{"formula": "CH₃CH(CH₃)OH* → CH₃CH(CH₃)O* + H* on Cp-precovered Ru(0001) (1.9 Cp/nm²)", "case": "1.59 nm² cell", "xc": "RPBE//rev-vdW-DF2", "remark": "any barrier to entering the layer is left out", "transition-state energy relative to the gas-phase reactant [eV]": 0.97}